Calculated properties

4H-SnS2 (P63mc) was studied in TASK, where its strong optical absorption onset E<sub>onset</sub> at 10 μm⁻¹ equals 3.398 eV, its optical reflectivity at a wavelength of 589 nm equals 20.51 %, its refractive index at a wavelength of 589 nm equals 2.655, its extinction coefficient k at 589 nm equals 0.000, its refractive index at a wavelength of 193 nm equals 3.260 and its extinction coefficient k at 193 nm equals 1.353. As measured, SnS2 (P-3m1) has a refractive index of 2.16 (at 589 nm, least principal value).
Within r2SCAN0, Al1 As2 B5 N4 (R3) is found to have a strong optical absorption onset E<sub>onset</sub> at 10 μm⁻¹ of 4.776 eV, an optical reflectivity at a wavelength of 589 nm of 18.55 %, a refractive index at a wavelength of 589 nm of 2.513, an extinction coefficient k at 589 nm of 0.000, a refractive index at a wavelength of 193 nm of 2.974 and an extinction coefficient k at 193 nm of 0.917.
Mg2 Mo1 O5 (Cmcm) (under 15 GPa pressure) was studied in GGA-PBEsol, where its strong optical absorption onset E<sub>onset</sub> at 10 μm⁻¹ equals 2.964 eV, its optical reflectivity at a wavelength of 589 nm equals 20.93 %, its refractive index at a wavelength of 589 nm equals 2.686, its extinction coefficient k at 589 nm equals 0.012 and its refractive index at a wavelength of 193 nm equals 1.387.
Within GGA-PBEsol, NiAs-type barium oxide (P6<sub>3</sub>/mmc) is found to have a strong optical absorption onset E<sub>onset</sub> at 10 μm⁻¹ of 3.696 eV, an optical reflectivity at a wavelength of 589 nm of 16.11 %, a refractive index at a wavelength of 589 nm of 2.341, an extinction coefficient k at 589 nm of 0.000, a refractive index at a wavelength of 193 nm of 2.445 and an extinction coefficient k at 193 nm of 1.294. In the lab, BaO (Fm-3m) shows a refractive index of 1.98 (at 589 nm, made by fusion).
Pb2CdSnS4 (Pmm2) was studied in TASK, where its strong optical absorption onset E<sub>onset</sub> at 10 μm⁻¹ equals 1.914 eV, its optical reflectivity at a wavelength of 589 nm equals 38.80 %, its refractive index at a wavelength of 589 nm equals 4.103, its extinction coefficient k at 589 nm equals 0.882, its refractive index at a wavelength of 193 nm equals 1.078 and its extinction coefficient k at 193 nm equals 1.889.
Within HSE06+D3(BJ), O8 Se3 Te1 (Pm) is found to have a strong optical absorption onset E<sub>onset</sub> at 10 μm⁻¹ of 5.188 eV, an optical reflectivity at a wavelength of 589 nm of 12.42 %, a refractive index at a wavelength of 589 nm of 2.089, an extinction coefficient k at 589 nm of 0.000, a refractive index at a wavelength of 193 nm of 2.515 and an extinction coefficient k at 193 nm of 1.238.
Within OFR2, B3 N4 Sc1 (P-43m) (atomic ordering with P-43m symmetry) is found to have a strong optical absorption onset E<sub>onset</sub> at 10 μm⁻¹ of 3.729 eV, an optical reflectivity at a wavelength of 589 nm of 20.49 %, a refractive index at a wavelength of 589 nm of 2.654, an extinction coefficient k at 589 nm of 0.000, a refractive index at a wavelength of 193 nm of 2.466 and an extinction coefficient k at 193 nm of 1.038.
NaAlS2 (R3m) was studied in r2SCAN50, where its strong optical absorption onset E<sub>onset</sub> at 10 μm⁻¹ equals 6.741 eV, its optical reflectivity at a wavelength of 589 nm equals 11.15 %, its refractive index at a wavelength of 589 nm equals 2.003, its extinction coefficient k at 589 nm equals 0.000, its refractive index at a wavelength of 193 nm equals 2.578 and its extinction coefficient k at 193 nm equals 0.079.
Within DD-RSH-CAM, Cu3NbSe3Te (R3m) is found to have a strong optical absorption onset E<sub>onset</sub> at 10 μm⁻¹ of 3.172 eV, an optical reflectivity at a wavelength of 589 nm of 24.01 %, a refractive index at a wavelength of 589 nm of 2.921, an extinction coefficient k at 589 nm of 0.000, a refractive index at a wavelength of 193 nm of 2.145 and an extinction coefficient k at 193 nm of 1.378.
Within GGA-PBEsol, ordered Cd<sub>0.25</sub>Zn<sub>0.75</sub>O (R-3m) ((0001) biaxial strain, ε<sub>∥</sub> = +2%, ε<sub>⊥</sub> = 0) is found to have a strong optical absorption onset E<sub>onset</sub> at 10 μm⁻¹ of 2.349 eV, an optical reflectivity at a wavelength of 589 nm of 21.26 %, a refractive index at a wavelength of 589 nm of 2.652, an extinction coefficient k at 589 nm of 0.365, a refractive index at a wavelength of 193 nm of 2.277 and an extinction coefficient k at 193 nm of 1.116.
Within r²SCAN, Cl2 Hg1 S1 Sb2 Se1 (Cm) is found to have a strong optical absorption onset E<sub>onset</sub> at 10 μm⁻¹ of 1.992 eV, an optical reflectivity at a wavelength of 589 nm of 32.23 %, a refractive index at a wavelength of 589 nm of 3.481, an extinction coefficient k at 589 nm of 0.682, a refractive index at a wavelength of 193 nm of 1.104 and an extinction coefficient k at 193 nm of 1.850.
Within r²SCAN, C1 Ge1 O4 (I-4) is found to have a strong optical absorption onset E<sub>onset</sub> at 10 μm⁻¹ of 6.307 eV, an optical reflectivity at a wavelength of 589 nm of 7.359 %, a refractive index at a wavelength of 589 nm of 1.744 and an extinction coefficient k at 589 nm of 0.000.